Calculated properties

| Compound | System | Functional | Remark | In 1s XPS binding energy shift (initial-state approximation) referenced to the mean of all In sites in the defect-free film [eV] | Initial-state chemical shift of the In 1s XPS binding energy from the same atom's defect-free value [eV] |
|---|---|---|---|---|---|
| low-density amorphous InGaZnO4 (5.53 g/cm³) | In atom (with a share of the trapped electrons; neighbours O at 2.12, 2.26, 2.29 and 2.48 Å; nearest metal In at 2.89 Å; 1.85 Å from the defect) at an O vacancy (charge 0; the missing O was bonded to 2 In and 1 Ga; nearest metals In at 1.9 Å, In at 2.0 Å, Ga at 2.9 Å, Zn at 3.9 Å and Zn at 4.0 Å) | r2SCAN | not checked against measurements; a learned potential made the glass; with the core hole its sign may differ | 0.45 | 0.10 |